the reaction Rh(cod)(Cp)* + O* → Rh(cod)* + cyclo[CH(O)CHCHCHCH]* on Rh(211) (cod: 1,5-cyclooctadiene) was studied in rev-vdW-DF2 (remark: this method puts whole depositions too far uphill; an adsorbate's ring lies on the surface, and has nearly left its metal), where its reaction energy (each species adsorbed separately) equals -0.71 eV.